DFT results

compound & space group & case & experiment & method & remark & result \\
\hline
C3H3BrN2S3 & P2_1/m, no. 11 & -1.5% biaxial strain parallel to (001), zero out-of-plane strain & - & HSE06+D3(BJ) & - & calculated smallest direct gap 2.306 eV \\
NbSi7C8 & P3m1, no. 156 & - & - & HSE06 & doubtful: it includes the strain energy of another functional's geometry & energy of formation -0.19 eV/atom \\
BeO2 & Pa-3, no. 205 & - & - & HSE06 & - & calculated band gap 6.77 eV \\
TcPdO4 & P2_1/c, no. 14 & -1.5% (001) biaxial strain & - & LDA & - & density of states within about 0.4 eV of the Fermi level 0.522 states/eV per atom \\
Ag4IrPtNi2Al8 & Fmm2, no. 42 & - & - & LDA & doubtful: it includes the strain energy of another functional's geometry & energy of formation -0.42 eV/atom \\
TaNb5C3Te6 & Cm, no. 8 & - & - & HSE06+D3(BJ) & - & volume 18.5 Å³/atom \\
EuGe2-type BaSi2 & - & ε_[11-20] = -0.8%, uniaxial & unstrained BaSi2 (phase not stated): band gap = 1.3 eV (indirect, approximate) & vdW-DF-C09 & - & calculated band gap 0.00 eV \\
ZrTaCrC & P-6m2, no. 187 & - & - & r²SCAN & - & energy of formation -0.04 eV/atom \\